DFT results

[r²SCAN] Pt12AgSb3 (P4/mmm): Pt 5d projected DOS at the Fermi level (states/eV per Pt atom) = 0.47, Ag 4d projected DOS at the Fermi level (states/eV per Ag atom) = 0.037, Sb 5s projected DOS at the Fermi level (states/eV per Sb atom) = 0.013, Sb 5p projected DOS at the Fermi level (states/eV per Sb atom) = 0.13
[r²SCAN] Co2PdZn8 (Immm): Co 3d projected DOS at the Fermi level (states/eV per Co atom) = 0.90, Pd 4d projected DOS at the Fermi level (states/eV per Pd atom) = 0.13, Zn 3d projected DOS at the Fermi level (states/eV per Zn atom) = 0.008
[r²SCAN] ZrTiNb (Pm): Zr 4d projected DOS at the Fermi level (states/eV per Zr atom) = 1.08, Ti 3d projected DOS at the Fermi level (states/eV per Ti atom) = 1.07, Nb 4d projected DOS at the Fermi level (states/eV per Nb atom) = 0.90
[r²SCAN] Sr2Au2Al (C2/m): Sr 4d projected DOS at the Fermi level (states/eV per Sr atom) = 0.70, Au 5d projected DOS at the Fermi level (states/eV per Au atom) = 0.082, Al 3p projected DOS at the Fermi level (states/eV per Al atom) = 0.95
[r²SCAN] HfZrCS (P-3m1): Hf 5d projected DOS at the Fermi level (states/eV per Hf atom) = 0.22, Zr 4d projected DOS at the Fermi level (states/eV per Zr atom) = 0.33, C 2p projected DOS at the Fermi level (states/eV per C atom) = 0.029, S 3p projected DOS at the Fermi level (states/eV per S atom) = 0.028
[r²SCAN] Pd8AuGe2 (Immm): Pd 4d projected DOS at the Fermi level (states/eV per Pd atom) = 0.31, Au 5d projected DOS at the Fermi level (states/eV per Au atom) = 0.24, Ge 4s projected DOS at the Fermi level (states/eV per Ge atom) = 0.095, Ge 4p projected DOS at the Fermi level (states/eV per Ge atom) = 0.38
[r²SCAN] Ba2Ag5Au3 (Ibam): Ba 5d projected DOS at the Fermi level (states/eV per Ba atom) = 0.40, Ag 4d projected DOS at the Fermi level (states/eV per Ag atom) = 0.028, Au 5d projected DOS at the Fermi level (states/eV per Au atom) = 0.040
[r²SCAN] Hf3Pt2Al4 (C2/m): Hf 5d projected DOS at the Fermi level (states/eV per Hf atom) = 0.86, Pt 5d projected DOS at the Fermi level (states/eV per Pt atom) = 0.28, Al 3p projected DOS at the Fermi level (states/eV per Al atom) = 0.19
[r²SCAN] MoCrP (P-62m): Mo 4d projected DOS at the Fermi level (states/eV per Mo atom) = 0.96, Cr 3d projected DOS at the Fermi level (states/eV per Cr atom) = 0.79, P 3p projected DOS at the Fermi level (states/eV per P atom) = 0.11
[r2SCAN+U] Mg2MnIrO6 (R3): Mn 3d projected DOS at the Fermi level (states/eV per Mn atom) = 0.12, Ir 5d projected DOS at the Fermi level (states/eV per Ir atom) = 1.43, O 2p projected DOS at the Fermi level (states/eV per O atom) = 0.18
[r²SCAN] TaPtZn (P-62m): Ta 5d projected DOS at the Fermi level (states/eV per Ta atom) = 0.75, Pt 5d projected DOS at the Fermi level (states/eV per Pt atom) = 0.34, Zn 3d projected DOS at the Fermi level (states/eV per Zn atom) = 0.011
[r²SCAN] Tl2CoCr2Se6 (C2/m): Tl 6s projected DOS at the Fermi level (states/eV per Tl atom) = 0.091, Tl 6p projected DOS at the Fermi level (states/eV per Tl atom) = 0.029, Co 3d projected DOS at the Fermi level (states/eV per Co atom) = 0.42, Cr 3d projected DOS at the Fermi level (states/eV per Cr atom) = 0.17, Se 4p projected DOS at the Fermi level (states/eV per Se atom) = 0.40
[r²SCAN] Ca2Pd5SnGe2 (P4/mbm): Ca 3d projected DOS at the Fermi level (states/eV per Ca atom) = 0.24, Pd 4d projected DOS at the Fermi level (states/eV per Pd atom) = 0.20, Sn 5s projected DOS at the Fermi level (states/eV per Sn atom) = 0.13, Sn 5p projected DOS at the Fermi level (states/eV per Sn atom) = 0.28, Ge 4s projected DOS at the Fermi level (states/eV per Ge atom) = 0.091, Ge 4p projected DOS at the Fermi level (states/eV per Ge atom) = 0.43
[r²SCAN] Zr4SiC2P (P-6m2): Zr 4d projected DOS at the Fermi level (states/eV per Zr atom) = 0.58, Si 3p projected DOS at the Fermi level (states/eV per Si atom) = 0.11, C 2p projected DOS at the Fermi level (states/eV per C atom) = 0.042, P 3p projected DOS at the Fermi level (states/eV per P atom) = 0.077
[r²SCAN] La2CoIr3Si4 (P-4m2): La 5d projected DOS at the Fermi level (states/eV per La atom) = 0.48, La 4f projected DOS at the Fermi level (states/eV per La atom) = 0.075, Co 3d projected DOS at the Fermi level (states/eV per Co atom) = 0.56, Ir 5d projected DOS at the Fermi level (states/eV per Ir atom) = 0.26, Si 3p projected DOS at the Fermi level (states/eV per Si atom) = 0.18
[r²SCAN] Cu2HgSnTeS3 (Cm): S 3p projected DOS at the Fermi level (states/eV per S atom) = 0.004
[r²SCAN] Ni4AlGe (Pmc21): Ni 3d projected DOS at the Fermi level (states/eV per Ni atom) = 0.39, Al 3p projected DOS at the Fermi level (states/eV per Al atom) = 0.17, Ge 4s projected DOS at the Fermi level (states/eV per Ge atom) = 0.025, Ge 4p projected DOS at the Fermi level (states/eV per Ge atom) = 0.19
[r2SCAN+rVV10] CaAu2BiSb (P21/m): Ca 3d projected DOS at the Fermi level (states/eV per Ca atom) = 0.091, Au 5d projected DOS at the Fermi level (states/eV per Au atom) = 0.043, Bi 6s projected DOS at the Fermi level (states/eV per Bi atom) = 0.034, Bi 6p projected DOS at the Fermi level (states/eV per Bi atom) = 0.32, Sb 5s projected DOS at the Fermi level (states/eV per Sb atom) = 0.012, Sb 5p projected DOS at the Fermi level (states/eV per Sb atom) = 0.18
[r²SCAN] Mg2Ag2Ga3 (C2/m): Ag 4d projected DOS at the Fermi level (states/eV per Ag atom) = 0.047, Ga 4s projected DOS at the Fermi level (states/eV per Ga atom) = 0.079, Ga 4p projected DOS at the Fermi level (states/eV per Ga atom) = 0.34
[r²SCAN] LaPdSi2 (Cmcm): La 5d projected DOS at the Fermi level (states/eV per La atom) = 0.48, La 4f projected DOS at the Fermi level (states/eV per La atom) = 0.085, Pd 4d projected DOS at the Fermi level (states/eV per Pd atom) = 0.20, Si 3p projected DOS at the Fermi level (states/eV per Si atom) = 0.27
[r²SCAN] Fe2RuZnN (P4/mmm): Fe 3d projected DOS at the Fermi level (states/eV per Fe atom) = 0.75, Ru 4d projected DOS at the Fermi level (states/eV per Ru atom) = 0.85, Zn 3d projected DOS at the Fermi level (states/eV per Zn atom) = 0.012, N 2p projected DOS at the Fermi level (states/eV per N atom) = 0.098
[r²SCAN] V7Sn (I4/mmm): V 3d projected DOS at the Fermi level (states/eV per V atom) = 0.99, Sn 5s projected DOS at the Fermi level (states/eV per Sn atom) = 0.020, Sn 5p projected DOS at the Fermi level (states/eV per Sn atom) = 0.081
[r²SCAN] Sc6CoNi5 (Cmmm): Sc 3d projected DOS at the Fermi level (states/eV per Sc atom) = 0.41, Co 3d projected DOS at the Fermi level (states/eV per Co atom) = 0.22, Ni 3d projected DOS at the Fermi level (states/eV per Ni atom) = 0.37
[r²SCAN] La2PdPtZn (P21/m): La 5d projected DOS at the Fermi level (states/eV per La atom) = 0.87, La 4f projected DOS at the Fermi level (states/eV per La atom) = 0.096, Pd 4d projected DOS at the Fermi level (states/eV per Pd atom) = 0.11, Pt 5d projected DOS at the Fermi level (states/eV per Pt atom) = 0.12, Zn 3d projected DOS at the Fermi level (states/eV per Zn atom) = 0.006